Calculated properties

When Nb6PtAl [Pm-3] is calculated with r2SCAN, the field gradient Vzz (Nb) is 8.64 ×10²¹ V/m², the field gradient's asymmetry (Nb) is 0.41, the quadrupole coupling size (Nb) is 66.9 MHz, the highest NQR line (Nb) is 11.0 MHz, the field gradient Vzz (Pt) is 0.00 ×10²¹ V/m² and the field gradient Vzz (Al) is 0.00 ×10²¹ V/m².
When Ag2Fe(BO3)2 [P-1] is calculated with HSE06, the calculated band gap is 0.51 eV.
When BaLaCdNbO6 [P1] is calculated with r2SCAN, the mean electron mass is 1.90 m_e.
When Tl2CdTiO4 [Pmn2_1] is calculated with r2SCAN+rVV10, the electrons per atom (filled shells, Ti 3d) is 2.1, the band centre from the valence band top (filled shells, Ti 3d) is -3.23 eV, the electrons per atom (filled shells, O 2p) is 5.0 and the band centre from the valence band top (filled shells, O 2p) is -2.74 eV.
We ran r2SCAN on LiTlS2 [I-42d] and found that its nearest neighbours (Li–S) is 2.43 Å and its nearest neighbours (Tl–S) is 2.55 Å.
When Ti6C4As [Cmcm] is calculated with r2SCAN, the electrons per atom (filled shells, As 4p) is 3.9 and the band centre from the Fermi level (filled shells, As 4p) is -4.10 eV.
When CuInZrTe3 [Cmcm] is calculated with HSE06, the calculated least direct gap is 0.11 eV and the calculated band gap with spin-orbit coupling is 0.00 eV.
When Mg2PtAg [Pmmm] is calculated with r2SCAN, the electrons per atom (filled shells, Pt 5d) is 9.4, the band centre from the Fermi level (filled shells, Pt 5d) is -3.41 eV, the electrons per atom (filled shells, Ag 4d) is 9.9 and the band centre from the Fermi level (filled shells, Ag 4d) is -5.35 eV.
When Ba6RhPt [Amm2] is calculated with r2SCAN+rVV10, the nearest neighbours (Ba–Rh) is 3.01 Å and the nearest neighbours (Ba–Pt) is 3.09 Å.
We ran r2SCAN+rVV10 on Ba5P2O2 [Fmmm] and found that its nearest neighbours (Ba–O) is 2.54 Å and its nearest neighbours (Ba–P) is 3.16 Å.
When CaCuF6 [C2/m] is calculated with r2SCAN, the log moment slope with log volume is 0.31 and the hydrostatic bulk modulus is 31.6 GPa.
We ran r2SCAN+rVV10 on K3La2ScS6 [C2/m] and found that its energy above hull is 28 meV/atom, its cohesive energy is 4.95 eV/atom and its density is 3.28 g/cm³.